First-principles data

| Compound | Symmetry | Case | Theory | Calculated E_gap [eV] |
|---|---|---|---|---|
| tetragonal ZrOS | P4/nmm | -2.4% biaxial strain in the (110) plane | HSE06 | 1.62 |